Computed values

crystal; functional; remark; sample-to-sample spread (σ) of the diffusion activation energy Ea, q = +1, over 100–400 °C [eV]
interstitial H in amorphous In-Ga-Sn-Zn oxide (In:Ga:Sn:Zn = 2:1:1:2); HSE06 + transition-state theory with r2SCAN prefactors; "a learned potential made the glass; the activation energy is too high, to judge by measurements on In-Ga-Zn oxides"; 0.22